cubic SrMn7O12, under biaxial strain of -3% in the (001) plane | r2SCAN | spin polarization ratio near the Fermi energy 99.75 % | maximum atom-resolved spin moment 3.888 μB | energy relative to the unstrained structure 20.86 meV per atom | mean in-plane stress σ∥ (positive = tensile) -10.86 GPa
NiO2 (space group P42/mnm) | r2SCAN+rVV10 | spin polarization ratio near the Fermi energy -54.58 % | maximum atom-resolved spin moment 0.364 μB | energy relative to the P-3m1 phase 106.9 meV per atom
tetragonal Co3Sn2Sb (space group P4/mmm) | r2SCAN | spin polarization ratio near the Fermi energy 25.37 % | maximum atom-resolved spin moment 1.300 μB
trigonal W2ReTe4Se2 (space group P3m1) | MS-PBEl (remark: doubtful) | spin polarization ratio near the Fermi energy 2.99 % | maximum atom-resolved spin moment 0.165 μB
Sc4ZrFe5 (space group P4/mmm), at 4 GPa | PBEsol (remark: doubtful) | spin polarization ratio near the Fermi energy -56.02 %
hexagonal MnFe6Ge (space group P-6m2), +3.6% [11-20] uniaxial strain | r2SCAN | spin polarization ratio near the Fermi energy -44.16 % | maximum atom-resolved spin moment 3.308 μB | energy relative to the unstrained structure -73.25 meV per atom | uniaxial stress σ (positive in tension) -4.341 GPa
tetragonal La2CrCu3P4 (space group P-4m2) | PBEsol | spin polarization ratio near the Fermi energy -5.44 % | maximum atom-resolved spin moment 2.870 μB
trigonal LiMnIrO6 (space group P-31m) | v2-sregTM | spin polarization ratio near the Fermi energy 40.18 % | maximum atom-resolved spin moment 2.343 μB